Simulation summary

1. the reaction Rh(EtCp)(chd)* + O* → Rh(cyclo[CH2CHCHCHCHCH])(EtCp)* + OH* on Rh(100), chd: 1,3-cyclohexadiene: rev-vdW-DF2 (remark: this method missed its lab check) activation barrier from the separately adsorbed reactants 1.55 eV
2. diffusion of the Ir self-interstitial along the coincidence interface of IrAl(110) with O-terminated α-quartz SiO2(0001), matched at 10:6 surface cells, rotated by 0°, SiO2 strained by 1.4% and -0.6%: r2SCAN (remark: this method missed its lab check; an idealized interface; metastable, as the host can rebuild around the defect) segregation energy from the same defect in bulk IrAl (negative if bound) -6.78 eV